Q: What does DFT-HSE06 give for neutral V_Sr in Sr2AgBi [Fm-3m] (vs. pure elements, 32 atoms/cell) (remark: doubtful: it includes the strain energy of another functional's geometry)?
A: The formation enthalpy is 1.91 eV.

Task: estimate the rVV10 result for neutral V_Pb (site 1 of 4) in Pb4S3Te [Pm] (vs. pure elements, 32 atoms/cell).
Answer: formation enthalpy 2.42 eV

Q: What does PET-OMAD-S (machine-learned potential) give for a neutral Ba vacancy (site 2 of 2) in Ba3ZrRu2O9 [P63/mmc] (30-atom cell, from the pure elements)?
A: The formation enthalpy is 6.12 eV.

Q: What does DFT-r2SCAN give for neutral V_F (site 3 of 3) in CsY2F7 [Cmmm] (vs. pure elements, 40 atoms/cell)?
A: The formation enthalpy is 6.79 eV.

Task: estimate the DFT-r2SCAN result for neutral V_S (site 1 of 2) in Cd2OS [Cm] (vs. pure elements, 32 atoms/cell).
Answer: formation enthalpy 2.49 eV

Q: What does PET-OMat-S (machine-learned potential) give for a neutral Ge-on-Sc antisite (next to 2 As, 1 Ge and 3 Te) in Sc6GeAs2Te3 [P-1] (36-atom cell, from the pure elements)?
A: The formation enthalpy is 2.66 eV.

Q: What does BEEF-vdW give for neutral Te_i in CdGeTeO6 [P312] (vs. pure elements, 27 atoms/cell) (remark: doubtful: it includes the strain energy of another functional's geometry)?
A: The formation enthalpy is 5.49 eV.

Task: estimate the rev-vdW-DF2 result for a neutral Ge vacancy (site 2 of 3) in BaGe6 [P21/m] (28-atom cell, Ba-rich) (remark: doubtful: it includes the strain energy of another functional's geometry).
Answer: formation enthalpy -0.12 eV

Task: estimate the r2SCAN+D3(BJ)-ATM result for a neutral Se-on-S antisite (site 2 of 2) in In3Se2S [P3m1] (36-atom cell, from the pure elements).
Answer: formation enthalpy 0.14 eV

Q: What does SevenNet-l3i5 (machine-learned potential) give for neutral Sr_i in SrRh2O6 [P-31m] (vs. pure elements, 27 atoms/cell)?
A: The formation enthalpy is -3.86 eV.

Q: What does DFT-HSE06 give for neutral V_Y in Y3ScO [Pm-3m] (vs. pure elements, 35 atoms/cell) (remark: doubtful: it includes the strain energy of another functional's geometry)?
A: The formation enthalpy is 1.78 eV.

Q: What does DFT-PBEsol give for neutral Ga_Cr in TaCrGaC [P-6m2] (vs. pure elements, 32 atoms/cell)?
A: The formation enthalpy is 1.97 eV.

Q: What does rMS-RPBEl give for neutral V_Pb in Pb2FeTaO6 (lead iron tantalate) [Amm2] (vs. pure elements, 30 atoms/cell) (remark: not the ground state; doubtful: it includes the strain energy of another functional's geometry)?
A: The formation enthalpy is 1.94 eV.

Q: What does r2SCAN+D3(BJ) give for a neutral As vacancy (site 1 of 2) in CdAs2 [P41212] (24-atom cell, As-rich) (remark: doubtful: it includes the strain energy of another functional's geometry)?
A: The formation enthalpy is 1.83 eV.

Task: estimate the DFT-r2SCAN result for neutral V_Al (site 1 of 2) in InAl2BP4 [Pm] (vs. pure elements, 32 atoms/cell).
Answer: formation enthalpy 3.86 eV

Task: estimate the DFT-HSE06 result for neutral V_Si in SrPd2GaSi [P4/nmm] (vs. pure elements, 40 atoms/cell) (remark: doubtful: it includes the strain energy of another functional's geometry).
Answer: formation enthalpy 1.10 eV